DFT results

DFT-HSE06 predicts that an nitrogen vacancy with O added, close to the interface between SiO2 and Si3N4 (1.1 Å into the amorphous SiO2 from interface 1) (remark: one site in one model; the defect moves or rebonds away from this site; its rebonding leaves an atom further out short of a bond; not checked against measurements) has an O binding energy at fixed charge state q = +1 (free-atom reference, positive = bound) of 6.77 eV, an O binding energy at fixed charge state q = 0 (free-atom reference, positive = bound) of 6.32 eV, an O binding energy at fixed charge state q = -1 (free-atom reference, positive = bound) of 6.58 eV, an oxygen binding energy (positive when bound, relative to the free atom) for E_F at the top of the valence band of amorphous Si3N4 of 6.77 eV, a detachment energy of oxygen as a free atom when the Fermi level lies at midgap of amorphous Si3N4 of 6.54 eV and an O binding energy with E_F at the conduction band edge of a-Si3N4 (free-atom reference, positive = bound) of 6.58 eV.